Compound & Symmetry & System & Functional & Density of states within about 0.4 eV of the Fermi level [states/eV per atom] \\
\hline
tantalum niobium indium carbide TaNbInC & P$\bar{6}$m2 & W replacing Ta, 1 in 8 & r²SCAN+D3(BJ)+SOC & 0.398 \\